LiVO5Te in P212121 by DFT-r2SCAN → rms displacement at 298 K (Li, a) 0.119 Å, rms displacement at 298 K (Li, b) 0.123 Å, rms displacement at 298 K (Li, c) 0.153 Å, rms displacement at 298 K (V, a) 0.079 Å, rms displacement at 298 K (V, b) 0.082 Å, rms displacement at 298 K (V, c) 0.083 Å
RhLaAs in I41md by DFT-r2SCAN → rms displacement at 298 K (La, c) 0.099 Å, rms displacement at 298 K (La, perpendicular to c) 0.093 Å, rms displacement at 298 K (Rh, c) 0.094 Å, rms displacement at 298 K (Rh, perpendicular to c) 0.100 Å, rms displacement at 298 K (As, c) 0.085 Å, rms displacement at 298 K (As, perpendicular to c) 0.094 Å
In4BiAgS8 in R3m by DFT-r2SCAN → rms displacement at 298 K (Ag, c) 0.140 Å, rms displacement at 298 K (Ag, perpendicular to c) 0.144 Å, rms displacement at 298 K (Bi, c) 0.095 Å, rms displacement at 298 K (Bi, perpendicular to c) 0.123 Å, rms displacement at 298 K (In, c) 0.124 Å, rms displacement at 298 K (In, perpendicular to c) 0.110 Å
low-cristobalite aluminium phosphate by DFT-r2SCAN → rms displacement at 298 K (Al, a) 0.097 Å, rms displacement at 298 K (Al, b) 0.098 Å, rms displacement at 298 K (Al, c) 0.099 Å, rms displacement at 298 K (P, a) 0.096 Å, rms displacement at 298 K (P, b) 0.091 Å, rms displacement at 298 K (P, c) 0.097 Å
GaPSe2S2 in P1 by r²SCAN+rVV10 → rms displacement at 298 K (Se, a) 0.108 Å, rms displacement at 298 K (Se, b) 0.107 Å, rms displacement at 298 K (Se, c) 0.128 Å, rms displacement at 298 K (S, a) 0.110 Å, rms displacement at 298 K (S, b) 0.111 Å, rms displacement at 298 K (S, c) 0.100 Å
NiLaTeO6 in C2 by r²SCAN+U → rms displacement at 298 K (La, a) 0.083 Å, rms displacement at 298 K (La, b) 0.088 Å, rms displacement at 298 K (La, c) 0.065 Å, rms displacement at 298 K (Ni, a) 0.065 Å, rms displacement at 298 K (Ni, b) 0.060 Å, rms displacement at 298 K (Ni, c) 0.074 Å
CuPt-ordered InGaAs2 in R3m by r²SCAN+rVV10 → rms displacement at 298 K (In, c) 0.109 Å, rms displacement at 298 K (In, perpendicular to c) 0.115 Å, rms displacement at 298 K (Ga, c) 0.104 Å, rms displacement at 298 K (Ga, perpendicular to c) 0.103 Å, rms displacement at 298 K (As, c) 0.099 Å, rms displacement at 298 K (As, perpendicular to c) 0.102 Å
BeCdSe2 in Cm by DFT-r2SCAN → rms displacement at 298 K (Se, a) 0.098 Å, rms displacement at 298 K (Se, b) 0.101 Å, rms displacement at 298 K (Se, c) 0.094 Å
HgAg4Ge2S7 in Cc by DFT-r2SCAN → rms displacement at 298 K (Ge, a) 0.108 Å, rms displacement at 298 K (Ge, b) 0.110 Å, rms displacement at 298 K (Ge, c) 0.111 Å, rms displacement at 298 K (S, a) 0.139 Å, rms displacement at 298 K (S, b) 0.141 Å, rms displacement at 298 K (S, c) 0.132 Å
AgInSeS in Cc by r²SCAN+rVV10 → rms displacement at 298 K (Se, a) 0.135 Å, rms displacement at 298 K (Se, b) 0.132 Å, rms displacement at 298 K (Se, c) 0.157 Å, rms displacement at 298 K (S, a) 0.136 Å, rms displacement at 298 K (S, b) 0.137 Å, rms displacement at 298 K (S, c) 0.126 Å
SnMnCu2Te2Se2 in C2 by r²SCAN+rVV10 → rms displacement at 298 K (Cu, a) 0.144 Å, rms displacement at 298 K (Cu, b) 0.139 Å, rms displacement at 298 K (Cu, c) 0.138 Å, rms displacement at 298 K (Mn, a) 0.129 Å, rms displacement at 298 K (Mn, b) 0.126 Å, rms displacement at 298 K (Mn, c) 0.126 Å
CdCu2GeTeS3 in Cm by DFT-r2SCAN → rms displacement at 298 K (S, a) 0.100 Å, rms displacement at 298 K (S, b) 0.101 Å, rms displacement at 298 K (S, c) 0.098 Å
GaPSe3S in P1 by r²SCAN+rVV10 → rms displacement at 298 K (Se, a) 0.105 Å, rms displacement at 298 K (Se, b) 0.117 Å, rms displacement at 298 K (Se, c) 0.124 Å, rms displacement at 298 K (S, a) 0.122 Å, rms displacement at 298 K (S, b) 0.101 Å, rms displacement at 298 K (S, c) 0.099 Å
SrGe3S4 in Pm by DFT-r2SCAN → rms displacement at 298 K (S, a) 0.125 Å, rms displacement at 298 K (S, b) 0.097 Å, rms displacement at 298 K (S, c) 0.110 Å
Ga2Mn2S5 in P-3m1 by r²SCAN+rVV10 → rms displacement at 298 K (Ga, c) 0.098 Å, rms displacement at 298 K (S, c) 0.095 Å
PtFeNa4O6 in C2 by r²SCAN+U → rms displacement at 298 K (Pt, a) 0.054 Å, rms displacement at 298 K (Pt, b) 0.054 Å, rms displacement at 298 K (Pt, c) 0.060 Å, rms displacement at 298 K (O, a) 0.077 Å, rms displacement at 298 K (O, b) 0.077 Å, rms displacement at 298 K (O, c) 0.078 Å
copper germanium telluride (Cu2GeTe3) in Imm2 by r²SCAN+rVV10 → rms displacement at 298 K (Te, a) 0.108 Å, rms displacement at 298 K (Te, b) 0.102 Å, rms displacement at 298 K (Te, c) 0.104 Å
Sn2ZnNa2S6 in Fdd2 by r²SCAN+rVV10 → rms displacement at 298 K (Na, a) 0.197 Å, rms displacement at 298 K (Na, b) 0.252 Å, rms displacement at 298 K (Na, c) 0.179 Å, rms displacement at 298 K (Zn, a) 0.137 Å, rms displacement at 298 K (Zn, b) 0.117 Å, rms displacement at 298 K (Zn, c) 0.138 Å
BeGeAsP in Cc by DFT-r2SCAN → rms displacement at 298 K (As, a) 0.074 Å, rms displacement at 298 K (As, b) 0.074 Å, rms displacement at 298 K (As, c) 0.074 Å, rms displacement at 298 K (P, a) 0.075 Å, rms displacement at 298 K (P, b) 0.075 Å, rms displacement at 298 K (P, c) 0.074 Å
SnZnCu2Se2S2 in Fmm2 by DFT-r2SCAN → rms displacement at 298 K (S, a) 0.095 Å, rms displacement at 298 K (S, b) 0.101 Å, rms displacement at 298 K (S, c) 0.096 Å
TaPtMgO6 in P42nm by DFT-r2SCAN → rms displacement at 298 K (Mg, c) 0.063 Å, rms displacement at 298 K (Mg, perpendicular to c) 0.075 Å, rms displacement at 298 K (Pt, c) 0.047 Å, rms displacement at 298 K (Pt, perpendicular to c) 0.052 Å, rms displacement at 298 K (Ta, c) 0.059 Å, rms displacement at 298 K (Ta, perpendicular to c) 0.067 Å
SnCdCu2Te2S2 in Fmm2 by r²SCAN+rVV10 → rms displacement at 298 K (Sn, a) 0.113 Å, rms displacement at 298 K (Sn, b) 0.106 Å, rms displacement at 298 K (Sn, c) 0.101 Å, rms displacement at 298 K (Te, a) 0.123 Å, rms displacement at 298 K (Te, b) 0.111 Å, rms displacement at 298 K (Te, c) 0.108 Å
Zn2CdTe3 in Cc by r²SCAN+rVV10 → rms displacement at 298 K (Cd, a) 0.138 Å, rms displacement at 298 K (Cd, b) 0.138 Å, rms displacement at 298 K (Cd, c) 0.142 Å, rms displacement at 298 K (Zn, a) 0.129 Å, rms displacement at 298 K (Zn, b) 0.128 Å, rms displacement at 298 K (Zn, c) 0.128 Å
NiP2O7 in P21 by r²SCAN+U → rms displacement at 298 K (Ni, a) 0.056 Å, rms displacement at 298 K (Ni, b) 0.059 Å, rms displacement at 298 K (Ni, c) 0.059 Å, rms displacement at 298 K (P, a) 0.061 Å, rms displacement at 298 K (P, b) 0.066 Å, rms displacement at 298 K (P, c) 0.065 Å
MnNiTeS in R3m by r²SCAN+rVV10 → rms displacement at 298 K (Ni, c) 0.111 Å, rms displacement at 298 K (Ni, perpendicular to c) 0.109 Å, rms displacement at 298 K (Mn, c) 0.139 Å, rms displacement at 298 K (Mn, perpendicular to c) 0.113 Å, rms displacement at 298 K (Te, c) 0.123 Å, rms displacement at 298 K (Te, perpendicular to c) 0.102 Å
Ga2Cu2TeSe3 in C2 by DFT-r2SCAN → rms displacement at 298 K (Te, a) 0.099 Å, rms displacement at 298 K (Te, b) 0.093 Å, rms displacement at 298 K (Te, c) 0.096 Å, rms displacement at 298 K (Se, a) 0.095 Å, rms displacement at 298 K (Se, b) 0.095 Å, rms displacement at 298 K (Se, c) 0.095 Å
VCrInF6 in P312 by r²SCAN+U → rms displacement at 298 K (F, c) 0.165 Å, rms displacement at 298 K (F, perpendicular to c) 0.138 Å
TiPO4F in C2/c by DFT-r2SCAN → rms displacement at 298 K (Ti, a) 0.066 Å, rms displacement at 298 K (Ti, b) 0.080 Å, rms displacement at 298 K (Ti, c) 0.066 Å, rms displacement at 298 K (P, a) 0.064 Å, rms displacement at 298 K (P, b) 0.068 Å, rms displacement at 298 K (P, c) 0.065 Å
VCrY2O8 in F222 by r²SCAN+U → rms displacement at 298 K (V, a) 0.055 Å, rms displacement at 298 K (V, b) 0.070 Å, rms displacement at 298 K (V, c) 0.070 Å, rms displacement at 298 K (O, a) 0.083 Å, rms displacement at 298 K (O, b) 0.100 Å, rms displacement at 298 K (O, c) 0.100 Å
Ga2Se2S in Imm2 by r²SCAN+rVV10 → rms displacement at 298 K (S, a) 0.145 Å, rms displacement at 298 K (S, b) 0.104 Å, rms displacement at 298 K (S, c) 0.100 Å
Mn(CO3)2 in P21/c by r²SCAN+U → rms displacement at 298 K (O, a) 0.073 Å, rms displacement at 298 K (O, b) 0.112 Å, rms displacement at 298 K (O, c) 0.082 Å
Al2Cu2TeSe3 in C2 by DFT-r2SCAN → rms displacement at 298 K (Cu, a) 0.127 Å, rms displacement at 298 K (Cu, b) 0.131 Å, rms displacement at 298 K (Cu, c) 0.130 Å, rms displacement at 298 K (Al, a) 0.097 Å, rms displacement at 298 K (Al, b) 0.099 Å, rms displacement at 298 K (Al, c) 0.100 Å